Calculated properties

- Cu2Al, film with its surfaces parallel to the (001) planes, about 8 Å thick ({0001} on the underlying hexagonal axes), with In for the outermost Al: DFT-r2SCAN work function 4.4 eV
- Co3PtNi2, (001) film, about 10 Å thick, with Ru for the outermost Co: DFT-PBEsol work function 5.0 eV
- In2Cu2Sn (C2/c), (001) surface, 5.7 Å film: DFT-r2SCAN work function 4.4 eV
- MoNi2Al (No. 123), (110) face, 5.7 Å film: WC work function 4.3 eV